α-cristobalite SiO2(101) with 4.9 single silanols per nm², Sn atom (in C6H18SbSi2Sn; bonded to Sb, and to O of the surface) of the adsorbed product of the step O-SnCl* + Sb(SiMe3)3 → O-Sn(Sb(SiMe3)2)* + SiMe3Cl (earlier: SnCl2 binds at O-H and loses Cl as HCl), coverage 0.61 per nm²; r2SCAN+rVV10 (remark: the product may have lower forms); r(Sn-Sb) 2.84 Å; d(Sn–O_surf) 2.04 Å; height relative to the topmost heavy atom of the surface before adsorption 1.2 Å